When Ag2CdSnS2Se2 (P1) is calculated with PET-OMAD-S (machine-learned potential), the atomic volume is 25.4 A^3/atom.
We ran r2SCAN+D3(BJ)-ATM on Nb3V5 (Cmmm) and found that its atomic volume is 14.9 A^3/atom.
We ran PET-OMat-S (machine-learned potential) on SrCo2GeP (I4mm) and found that its atomic volume is 17.4 A^3/atom.
We ran r2SCAN on BaSrSO (I-4m2) and found that its atomic volume is 25.2 A^3/atom.